- calcium pyroarsenate (Ca2As2O7) in #4: DFT-r2SCAN cell volume per atom 14 Å3/atom
- Cu2 Gd1 K1 O4 in #123: r2SCAN+U+rVV10 rigidity modulus 62 GPa, Young's modulus of elasticity 155 GPa
- Cu1 Li5 O9 Si3 in #4: DFT-r2SCAN crystal density 2.99 g/cm³, energy above the convex hull of competing phases 41 meV/atom, cohesive energy 5.39 eV atom⁻¹
- Ca2 Cs2 Hf1 O10 Ta2 in #14: DFT-r2SCAN cell volume per atom 15 Å3/atom
- Au1 Ba24 In16 P31 in #1: HSEsol magnetic moment 0.0 Bohr magnetons per atom
- Fr1 P2 Ru2 in #129: DFT-r2SCAN crystal density 6.85 g/cm³, energy above the convex hull of competing phases 354 meV/atom, density of states at the Fermi energy 0.44 per eV per atom
- Ba3Sc2Te2O12 in P-6m2, (21-30) surface: DFT-r2SCAN (remark: may be polar) E_surf 0.9 J/m2
- K3AgMg4(AsO4)4·4H2O in #1: DFT-r2SCAN self-trapping energy E_ST of a hole 1.32 eV, self-trapped hole level depth 2.69 eV
- Li17 N17 Zr9 in #8: DFT-r2SCAN ΔH_f -1.3 eV atom⁻¹
- Li7O2Cl3 in I4/mmm: r2SCAN+rVV10 bulk modulus B_0 51 GPa
- Ba2HfSnO6 in Fm-3m: derived from a search for surface states (r2SCAN) semilocal E_g(surface)/E_g(bulk) 53 %
- Ti3NbB4 in Amm2, (001) surface: BEEF-vdW, on RPBE's structures ΔE_ads of H* (DFT, BEEF-vdW) -0.67 eV
- Ir1 O6 Ti2 in #136: DFT-PBEsol crystal density 6.78 g/cm³, energy above the convex hull of competing phases 89 meV/atom, density of states at the Fermi energy 0.57 per eV per atom
- Be3 Fe2 Ta1 in #191: DFT-PBEsol rigidity modulus 109 GPa, Young's modulus of elasticity 278 GPa
- P1 S1 Si2 Ta1 Zr1 in #11: DFT-r2SCAN bulk modulus B_0 137 GPa
- Mn3 O25 P6 Si2 in #167: r2SCAN+U cell volume per atom 13 Å3/atom
- KTbS2 in R-3m: DFT-HSE06 (remark: 4f levels left out) calculated band-gap energy 3.2 eV
- Mg4MnO4N in I4/mmm: r2SCAN+rVV10 magnetic moment 0.0 Bohr magnetons per atom
- Cu1 Pt2 Se6 in #162: r2SCAN+D4 crystal density 8.62 g/cm³, energy above the convex hull of competing phases 43 meV/atom, density of states at the Fermi energy 0.42 per eV per atom
- Al1 C29 N1 Si29 in #8: DFT-r2SCAN ΔH_f -0.3 eV atom⁻¹
- Ta9Zn2 in P-1, (001) surface: DFT-r2SCAN workfunction 4.7 eV
- Ga2 Se4 Ti1 in #156: DFT-HSE06 cell volume per atom 27 Å3/atom
- Ba3NiZn2 in Cmcm: DFT-r2SCAN crystal density 4.79 g/cm³, energy above the convex hull of competing phases 70 meV/atom, cohesive energy 2.37 eV atom⁻¹, density of states at the Fermi energy 0.94 per eV per atom
- Cs2CrO4 in Cmc21: DFT-r2SCAN crystal density 4.19 g/cm³, energy above the convex hull of competing phases 33 meV/atom, cohesive energy 4.45 eV atom⁻¹ [measured: Cs2CrO4 (orthorhombic, Pnma): density 4.237 g/cm³ (298 K)]